| Compound | Method | Remark | Result |
|---|---|---|---|
| Ti$_{0.68}$Nb$_{0.32}$O$_{2.16}$ glass | DFT-r2SCAN | a learned potential made the glass | dielectric constant κ (static) 28.256 |
| As$_{27}$Sb$_{23}$Se$_{50}$ glass | DFT-r2SCAN | a learned potential made the glass | dielectric constant κ (static) 20.313 |
| amorphous In54Ga36W10 oxide | DFT-r2SCAN | a learned potential made the glass | dielectric constant κ (static) 15.454 |
| Ti$_{0.54}$Nb$_{0.28}$Ta$_{0.18}$O$_{2.23}$ glass | DFT-r2SCAN | a learned potential made the glass | dielectric constant κ (static) 28.177 |
| Al$_{0.61}$Ti$_{0.39}$O$_{1.695}$ glass | DFT-r2SCAN | a learned potential made the glass | dielectric constant κ (static) 15.402 |
| O$_{0.6}$Y$_{0.4}$ glass | DFT-r2SCAN | a learned potential made the glass | static permittivity relative to vacuum, ε$_r$(ω → 0) 17.94; ion-clamped dielectric constant 3.91 |
| B$_{0.38}$Y$_{0.34}$Si$_{0.28}$O$_x$N$_y$ glass (N/(N+O) = 0.42) | DFT-r2SCAN | a learned potential made the glass | dielectric constant κ (static) 11.219 |
| Hf$_{0.53}$Ta$_{0.3}$Ti$_{0.17}$O$_{2.15}$ glass | DFT-r2SCAN | a learned potential made the glass | dielectric constant κ (static) 21.332 |
| amorphous Si8Ge6Se72S14 | DFT-r2SCAN | a learned potential made the glass | dielectric constant κ (static) 6.746 |
| amorphous Zn65In22W7Si6 oxide | DFT-r2SCAN | a learned potential made the glass | dielectric constant κ (static) 14.747 |
| Zn$_{0.34}$Al$_{0.26}$Sn$_{0.23}$In$_{0.17}$O$_{1.445}$ glass | DFT-r2SCAN | a learned potential made the glass | dielectric constant κ (static) 13.251 |
| amorphous Sn7Se93 | DFT-r2SCAN | a learned potential made the glass | dielectric constant κ (static) 9.185 |
| Ta$_{0.56}$Ge$_{0.33}$Ti$_{0.11}$O$_{2.28}$ glass | DFT-r2SCAN | a learned potential made the glass | dielectric constant κ (static) 13.318 |
| Hf$_{0.53}$Zr$_{0.47}$O$_2$ glass | DFT-r2SCAN | a learned potential made the glass | dielectric constant κ (static) 21.931 |
| Ge$_{10}$Sb$_{24}$Se$_{66}$ glass | DFT-r2SCAN | a learned potential made the glass | dielectric constant κ (static) 17.664 |
| Ta$_{0.84}$W$_{0.16}$O$_{2.58}$ glass | DFT-r2SCAN | a learned potential made the glass | dielectric constant κ (static) 18.370 |
| Ta$_{0.7}$Al$_{0.13}$Si$_{0.09}$Sc$_{0.08}$O$_{2.245}$ glass | DFT-r2SCAN | a learned potential made the glass | dielectric constant κ (static) 15.144 |
| amorphous Al74Hf13Mg13 oxide | DFT-r2SCAN | a learned potential made the glass | dielectric constant κ (static) 10.262 |
| amorphous Al87Y8Hf5 oxide | DFT-r2SCAN | a learned potential made the glass | dielectric constant κ (static) 9.638 |
| Hf$_{0.76}$Al$_{0.24}$O$_{1.88}$ glass | DFT-r2SCAN | a learned potential made the glass | dielectric constant κ (static) 15.751 |
| Al$_{0.57}$Hf$_{0.43}$O$_{1.715}$ glass | DFT-r2SCAN | a learned potential made the glass | dielectric constant κ (static) 13.909 |
| In$_{0.87}$Zn$_{0.13}$O$_{1.435}$ glass | DFT-r2SCAN | a learned potential made the glass | dielectric constant κ (static) 15.945 |
| Ge$_{11}$Se$_{89}$ glass | DFT-r2SCAN | a learned potential made the glass | dielectric constant κ (static) 7.351 |
| Si$_{0.51}$Ca$_{0.39}$B$_{0.1}$O$_x$N$_y$ glass (N/(N+O) = 0.18) | DFT-r2SCAN | a learned potential made the glass | dielectric constant κ (static) 8.677 |
| Zr$_{0.43}$Hf$_{0.37}$Mg$_{0.2}$O$_x$N$_y$ glass (N/(N+O) = 0.07) | DFT-r2SCAN | a learned potential made the glass | dielectric constant κ (static) 20.308 |
| Ge$_{0.72}$Si$_{0.15}$Bi$_{0.13}$O$_{1.935}$ glass | DFT-r2SCAN | a learned potential made the glass | dielectric constant κ (static) 5.945 |
| Si$_{0.94}$Al$_{0.06}$O$_{1.97}$ glass | DFT-r2SCAN | a learned potential made the glass | dielectric constant κ (static) 3.977 |
| B$_{0.6}$La$_{0.22}$Zr$_{0.18}$O$_{1.59}$ glass | DFT-r2SCAN | a learned potential made the glass | dielectric constant κ (static) 11.568 |
| B$_{0.3}$Al$_{0.29}$Ge$_{0.29}$Si$_{0.12}$O$_{1.705}$ glass | DFT-r2SCAN | a learned potential made the glass | dielectric constant κ (static) 5.587 |
| amorphous Al68Mg23B9 oxynitride with 9% N | DFT-r2SCAN | a learned potential made the glass | dielectric constant κ (static) 8.044 |
| Si$_{0.64}$Al$_{0.31}$Mg$_{0.05}$O$_{1.795}$ glass | DFT-r2SCAN | a learned potential made the glass | dielectric constant κ (static) 4.977 |
| Ge$_{0.37}$Ti$_{0.32}$Nb$_{0.31}$O$_{2.155}$ glass | DFT-r2SCAN | a learned potential made the glass | dielectric constant κ (static) 14.103 |